compound; space group; functional; wavelength of the reflectance dip [nm]; dip reflectivity R_dip [%]
GaIn2Pd4Sr; R-3m; r²SCAN; 450; 39
BaPd3As; P4/nmm; r²SCAN; 450; 37
In5Cu7Zr; Imm2; r²SCAN; 510; 52
Ba2Si3; Cmcm; r²SCAN; 610; 27
BiSnCa2; P4/mmm; r²SCAN+rVV10; 490; 35
YbThGe2O7; C2; r²SCAN; 570; 6
Rh3Ti2Y; P4/mmm; r²SCAN; 440; 46
AlNi4Sc5; P4/mmm; r²SCAN; 520; 39
ZnZrCa; I4/mmm; r²SCAN; 410; 39
AlCu2; Cmcm; r²SCAN; 530; 39
TiHfC; C2/m; r²SCAN; 390; 35
Ca4PtSn3; Pmm2; r²SCAN; 440; 38
ScNbNi4Al2; P4/mmm; r²SCAN; 670; 42
filled skutterudite Pt4NdGe12; -; r²SCAN; 560; 44
NaTl-type LiCd; Fd-3m; r²SCAN; 450; 7
HfTaCAs; P-6m2; r²SCAN; 450; 40
Zn10ScY; Pmmm; r²SCAN; 440; 52
SnAg5Ba6; Immm; r²SCAN; 610; 32
Sc6AsTe3S2; C2/m; r²SCAN; 460; 26
BiGaSr2P; P21/m; r²SCAN+rVV10; 580; 31
Ag2Sb; C2/m; r²SCAN; 480; 58
V2LaGe2; I4/mmm; r²SCAN; 420; 40
Lu3Cu4Si4; Immm; r²SCAN; 520; 46
GaSc4S2; Cmcm; r²SCAN; 740; 45
Zn4Au2Y; Cmmm; r²SCAN; 620; 60
ZnRhSm; Pnma; r²SCAN; 630; 55
HfNbMoZn; P4mm; r²SCAN; 450; 50
Au2InGaTe4; I-4; r²SCAN+rVV10; 510; 30
ZrTaAs; I4/mmm; r²SCAN; 630; 52
Pd2La2SiAs; P-6m2; r²SCAN; 540; 30
IrFe; Pm-3m; r²SCAN; 700; 59
RuAg2O4; C2/m; r²SCAN; 440; 25